First-principles data

At the r2SCAN ΔSCF on r2SCAN+rVV10 geometries level, a surface Zr atom (bonded to 6 O, and to F of the adsorbate; 1.5 Å below the adsorbate-free surface's top heavy atom; one of 2 alike) beside intact adsorbed SiF4 on OH-terminated m-ZrO2(-111) (4.5 bridging OH nm⁻²) (adsorbed at an areal density of 0.75/nm²) (remark: its lab check passed, but had no case like this; its calibration, in a metal, may not carry over; a bond of the surface opens; less sure for a transition metal in a compound) shows a Zr 3d5/2 core ionization energy (relative to the vacuum level of the surface with no adsorbate, calibrated using one experimental peak) of 186.30 eV.